Simulation summary

According to HSE06 ΔSCF on r2SCAN+rVV10 geometries, a C atom (in C3H9O3Si; bonded to 2 H, O and Si) of the adsorbed product of the step O-SiMe3* + O3 → O-SiMe2(CH2-OOOH)* (earlier: SiMe3(NMe2) binds at O-H and loses NMe2 as HNMe2) on α-cristobalite SiO$_2$(101) slab with single (Q3) silanols at a coverage of 4.9 nm⁻² (coverage = 0.61/nm2) (remark: not checked against measurements; the product may have lower forms) has a C 1s binding energy shift vs. C bound to 3 H and Si in gas-phase DMATMS of 1.71 eV.